DFT results

KNa2VO4 (space group I-42m), (100) surface, 14.3 Å film | HSE06 | E_vac − E_CBM: 2.04 eV
AlGa5NP5 (space group Pm, monoclinic), neutral Ga vacancy defect (v_Ga) (site 5 of 5), 24-atom supercell | PBEsol+D3(BJ) | max. atomic spin moment ms: 0.447 μB
C3Mo4Si (space group Pmm2, orthorhombic), Ga replacing Si (Ga_Si), 1 in every 4 substituted | HSE06 | DOS within ~0.4 eV of EF: 0.285 states/eV per atom
iron diindium tetraselenide (FeIn2Se4) (space group I-4, tetragonal) | PBEsol+DMFT | largest persistent d-electron local moment in the paramagnet: 3.809 μB | maximum equal-time d-shell moment: 3.843 μB
BiGe5La8 (space group I-4, tetragonal), Sn replacing Ge (Sn_Ge) (site 1 of 2), 1 in every 10 substituted | GGA-PBEsol | DOS within ~0.4 eV of EF: 0.660 states/eV per atom
GeS3Sc6Se2 (space group C2/m, monoclinic), Zr replacing Sc (Zr_Sc) (site 2 of 2), 1 in every 18 substituted | rev-vdW-DF2 | DOS within ~0.4 eV of EF: 0.457 states/eV per atom
Fe9O10 (space group P-1, triclinic), neutral O vacancy defect (v_O) (site 3 of 5), 38-atom supercell | r²SCAN+rVV10 (remark: not the ground state) | DOS within ~0.4 eV of EF: 0.348 states/eV per atom | spin polarisation near the Fermi level: -98.60 % | total magnetic moment per cell: 74 μB | max. atomic spin moment ms: 3.788 μB
Ga4Al4As7Sb (space group Cm), neutral As vacancy (site 3 of 7), 32-atom cell | GGA-PBEsol (remark: doubtful) | total magnetic moment per cell: 0.444 μB | max. atomic spin moment ms: 0.075 μB
Au10SrZn2 (space group P-1, triclinic), neutral Au vacancy defect (v_Au) (site 3 of 6), 26-atom supercell | HISS | DOS within ~0.4 eV of EF: 0.247 states/eV per atom
Zr3CoNiSi3 (space group Amm2), Fe substituting for Ni, 1 in 6 | r²SCAN | a: 12.92 Å | unit-cell parameter b: 3.836 Å | c-axis lattice parameter: 10.01 Å | average of the 4 shortest interatomic distances from the doping site: 2.318 Å | change in average atomic volume: 0.026 %
Ir8O15Si (space group R3, rhombohedral), dopants on nearby sites | SG4 (remark: doubtful: it includes the strain energy of another functional's geometry) | pair interaction energy (negative = attractive): 1.819 eV
As2GaIn (space group R3, rhombohedral), neutral In vacancy defect (v_In) (site 2 of 2), 32-atom supercell | PBEsol+D3(BJ) | calculated HOMO-LUMO energy gap ΔEHL: 0.000 eV
(100) GaGePt2Sr surface (space group P4/nmm, tetragonal), 8.6 Å thick layer | GGA-PBEsol | DOS within ~0.2 eV of EF: 0.555 states/eV per atom
PdPt3Se8 (space group R-3) | MACE-MPA-0 (machine-learned potential) | elastic stiffness c44: 33.37 GPa | Poisson's ratio (Voigt–Reuss–Hill average): 0.351 | polycrystalline P-wave velocity: 3.729 km/s | transverse wave speed cT in a polycrystalline solid: 1.785 km/s | elastic Debye temperature θD: 220.1 K
(110) SeTe2Y3 surface (space group I4/mmm, tetragonal), 8.9 Å thick layer | LDA (remark: doubtful: it includes the strain energy of another functional's geometry) | surface energy σ: 0.60 J/m^2
Al2GaSb3 (space group P2, monoclinic), Sn replacing Al (Sn_Al) (site 1 of 3), 1 in every 8 substituted | r²SCAN+D3(BJ) | calculated width of the largest electronic gap close to EF: 0.800 eV | calculated HOMO-LUMO energy gap ΔEHL: 0.000 eV